Computed values

1. Li3BiMnO6 (space group C2, no. 5): r²SCAN+U electron DOS effective mass 1.2 m0, 300 K effective density of conduction-band states NC 3.3e+19 cm^-3, spacing of the two lowest conduction bands in the spin channel of the CBM 0.32 eV, effective mass (holes) 14 m0, density-of-states mass md* for holes 19 m0, effective DOS Nv (T = 300 K) 2.1e+21 cm^-3
2. Rb2CaFeF6 (space group I4/mmm, no. 139): r²SCAN+U electron DOS effective mass 0.91 m0, 300 K effective density of conduction-band states NC 2.2e+19 cm^-3, spacing of the two lowest conduction bands in the spin channel of the CBM 0.00 eV, absolute energy difference between the majority- and minority-spin conduction band edges 0.10 eV, effective mass (holes) 35 m0, density-of-states mass md* for holes 17 m0
3. SrV3O7 (space group Pnma, no. 62): r²SCAN+U electron DOS effective mass 14 m0, 300 K effective density of conduction-band states NC 1.3e+21 cm^-3, spacing of the two lowest conduction bands in the spin channel of the CBM 0.00 eV, effective mass (holes) 10 m0, density-of-states mass md* for holes 13 m0, effective DOS Nv (T = 300 K) 1.1e+21 cm^-3
4. Tl2ScNpS4 (space group P2/m, no. 10): r²SCAN+rVV10 electron DOS effective mass 1.2 m0, 300 K effective density of conduction-band states NC 3.1e+19 cm^-3, spacing of the two lowest conduction bands in the spin channel of the CBM 0.07 eV, effective mass (holes) 0.61 m0, density-of-states mass md* for holes 1.7 m0, effective DOS Nv (T = 300 K) 5.7e+19 cm^-3
5. CH6GeI3N3 (space group P21/c, no. 14): r²SCAN+rVV10 electron DOS effective mass 1.8 m0, 300 K effective density of conduction-band states NC 6e+19 cm^-3, energy separation between the two lowest conduction bands 0.00 eV, effective mass (holes) 2.3 m0, density-of-states mass md* for holes 3.4 m0, effective DOS Nv (T = 300 K) 1.5e+20 cm^-3
6. ferrobustamite (CaFeSi2O6): r²SCAN+U electron DOS effective mass 0.32 m0, 300 K effective density of conduction-band states NC 4.4e+18 cm^-3, spacing of the two lowest conduction bands in the spin channel of the CBM 2.07 eV, absolute energy difference between the majority- and minority-spin conduction band edges 0.12 eV, density-of-states mass md* for holes 19 m0, effective DOS Nv (T = 300 K) 2.1e+21 cm^-3
7. PbFCl-type barium fluoroiodide: r²SCAN+rVV10 electron DOS effective mass 0.51 m0, 300 K effective density of conduction-band states NC 9.1e+18 cm^-3, energy separation between the two lowest conduction bands 0.57 eV, effective mass (holes) 1.8 m0, density-of-states mass md* for holes 3.7 m0, effective DOS Nv (T = 300 K) 1.8e+20 cm^-3
8. Ba2Nb2TeO10 (space group Pbca): r²SCAN electron DOS effective mass 4.1 m0, 300 K effective density of conduction-band states NC 2.1e+20 cm^-3, energy separation between the two lowest conduction bands 0.00 eV, effective mass (holes) 11 m0, density-of-states mass md* for holes 14 m0, effective DOS Nv (T = 300 K) 1.3e+21 cm^-3
9. double perovskite neodymium magnesium titanate: r²SCAN electron DOS effective mass 3.9 m0, 300 K effective density of conduction-band states NC 2e+20 cm^-3, energy separation between the two lowest conduction bands 0.00 eV, effective mass (holes) 3.5 m0, density-of-states mass md* for holes 6.3 m0, effective DOS Nv (T = 300 K) 4e+20 cm^-3
10. RbCaInBr6 (space group P-31c, no. 163): r²SCAN+rVV10 electron DOS effective mass 0.87 m0, 300 K effective density of conduction-band states NC 2e+19 cm^-3, energy separation between the two lowest conduction bands 0.05 eV, effective mass (holes) 9.2 m0, density-of-states mass md* for holes 14 m0, effective DOS Nv (T = 300 K) 1.3e+21 cm^-3
11. PbSCl (space group C2/m, no. 12): r²SCAN+rVV10 electron DOS effective mass 1.6 m0, 300 K effective density of conduction-band states NC 4.9e+19 cm^-3, energy separation between the two lowest conduction bands 0.09 eV, effective mass (holes) 0.77 m0, density-of-states mass md* for holes 0.91 m0, effective DOS Nv (T = 300 K) 2.2e+19 cm^-3
12. strontium manganese pyrophosphate (space group P21/c, no. 14): r²SCAN+U electron DOS effective mass 0.57 m0, 300 K effective density of conduction-band states NC 1.1e+19 cm^-3, spacing of the two lowest conduction bands in the spin channel of the CBM 0.45 eV, density-of-states mass md* for holes 27 m0, effective DOS Nv (T = 300 K) 3.5e+21 cm^-3, energy offset ΔE to the next same-spin valence band 0.00 eV